Simulation summary

When the initial uptake of (1-ethyl-1,4-cyclohexadiene)(ethylbenzene)ruthenium after the inhibitor trimethoxy(propyl)silane (100 Pa; a layer with a one-molecule gap in each cell wherever it stays) on clean (100) face of TiN versus amorphous Si3N4 carrying 4.3 NH2 and 4.3 NH groups per square nanometer (precursor partial pressure 10 Pa) is calculated with transition-state theory on r2SCAN+rVV10 (no better than guessing on published processes) (remark: this method missed its lab check on sticking probabilities; first steps on ideal surfaces, not a film's selectivity; one patch of a glass that a learned potential made; the slab has a lower form; this approach missed its lab check on selectivity), the log10(rate on TiN(100) / rate on Si3N4) at 250 °C is 7.9 and the log10(rate on TiN(100) / rate on Si3N4) at 350 °C is 6.2.